DFT results

Q: What does PBEsol give for ZrIrGa5 (space group P4/mmm, no. 123)?
A: The bulk resistivity at room temperature is 27.9 μΩ·cm.

Q: What does r2SCAN give for HfZrTi2Si4 (space group Pm, no. 6)?
A: The bulk resistivity at room temperature is 22.3 μΩ·cm.

Task: estimate the PBEsol result for Mg7In (space group P-6m2, no. 187).
Answer: bulk resistivity at room temperature 8.1 μΩ·cm

Task: estimate the r2SCAN result for YAuInGa4 (space group P4/mmm).
Answer: bulk resistivity at room temperature 23.5 μΩ·cm

Task: estimate the r2SCAN result for Pt3Pd2Cu (space group P-3m1).
Answer: bulk resistivity at room temperature 11.1 μΩ·cm

Q: What does r2SCAN give for Mg2NbPd3 (space group P4/mmm)?
A: The bulk resistivity at room temperature is 15.0 μΩ·cm.

Task: estimate the PBEsol result for Cu7Ge (space group Fm-3m, no. 225) (shear strain of +1.5% between the [110] and [001] directions).
Answer: bulk resistivity at room temperature 5.9 μΩ·cm

Q: What does PBEsol give for Ti2Nb4N3 (space group Cm, no. 8)?
A: The bulk resistivity at room temperature is 31.8 μΩ·cm.